- Nb3Sb2Te5 [I-43m], P_Te (4-fold site), site fraction 1/20: r²SCAN substitution energy E_sub 1.35 eV
- FeMn3Ni5Pt4 [Cm]: PBEsol (remark: not the ground state) magnetic moment 1.28 μB/atom
- Fe3Ni(0001) surface [R-3m], 5.7 Å thin film: PBEsol+SOC workfunction 4.18 eV
- NbWGeSi3 [P4mm], neutral W vacancy, 24-atom cell, from the pure elements: HSE06 (remark: doubtful: it includes the strain energy of another functional's geometry) formation enthalpy 3.98 eV
- BHO4Zn2 [P21], Cu_Zn (site 2 of 2), site fraction 1/8: HSE06 a 5.787 Å, b-axis lattice constant 4.930 Å, cell parameter along the c axis 7.058 Å, average nearest-neighbor distance at the 4-coordinate dopant site 1.958 Å, volume change per atom -0.754 %
- CuO6SrTe [P312], neutral H_i, 27-atom supercell: PBEsol+DMFT largest lasting magnetic moment of any d shell in the paramagnetic regime 0.928 μB, largest instantaneous d-shell moment m_inst 1.154 μB
- HfSe4Te [C2/m]: HSE06+D3(BJ) theoretical widest gap in the density of states around EF 1.017 eV, theoretical energy gap between occupied and unoccupied states 1.017 eV
- Ga2Sr5(100) surface [C2/c], 9.0 Å thin film: r²SCAN mean nearest-neighbour distance 3.201 Å, geometric slab thickness excluding atomic radii 7.688 Å, min. internuclear distance 3.140 Å